Calculated properties

## ZrTaNbSi6 (P2)
SCAN results
electronic density of states near the Fermi level (within about 0.2 eV): 0.209 states/eV per atom

## cubic LiBa$_{2}$RuO$_{6}$ (Fm-3m, no. 225)
DFT-r2SCAN results
electronic density of states near the Fermi level (within about 0.2 eV): 0.589 states/eV per atom

## hexagonal Ni$_{2}$Sn$_{3}$ (P6$_{3}$/mmc, no. 194)
DFT-r2SCAN results
electronic density of states near the Fermi level (within about 0.2 eV): 0.324 states/eV per atom
Hill-averaged shear modulus G$_{H}$: 50.72 GPa
polycrystalline Young's modulus (Hill): 131.4 GPa
single-crystal elastic constant C11: 165.6 GPa
single-crystal elastic constant C12: 87.28 GPa
single-crystal elastic constant C13: 68.54 GPa

## cubic ZrNbV$_{4}$ (F-43m, no. 216), uniaxially strained by -0.5% along [111]
rVV10 results
electronic density of states near the Fermi level (within about 0.2 eV): 1.805 states/eV per atom

## tetragonal CdSn$_{3}$ (I4/mmm, no. 139)
DFT-r2SCAN results
remark: doubtful
electronic density of states near the Fermi level (within about 0.2 eV): 0.532 states/eV per atom
mean magnitude of the group velocity on the Fermi surface: 10.61 10⁵ m/s

## cubic PtCu$_{2}$ (Fm-3m, no. 225), at the lattice parameters of PtAl$_{2}$
HSE12s results
electronic density of states near the Fermi level (within about 0.2 eV): 0.286 states/eV per atom
mean magnitude of the group velocity on the Fermi surface: 4.444 10⁵ m/s

## orthorhombic Ti$_{2}$Rh$_{4}$SiGe (Cmmm, no. 65), -0.75% biaxial strain parallel to (001)
OFR2 results
electronic density of states near the Fermi level (within about 0.2 eV): 0.404 states/eV per atom
strain energy per atom: 2.417 meV atom⁻¹
mean in-plane stress σ$_{∥}$ (positive = tensile): -3.775 GPa

## orthorhombic Au$_{2}$CuAl (Cmmm, no. 65), at the lattice parameters of Pd$_{2}$CuAl
r2SCAN+SOC results
electronic density of states near the Fermi level (within about 0.2 eV): 0.246 states/eV per atom
mean magnitude of the group velocity on the Fermi surface: 10.90 10⁵ m/s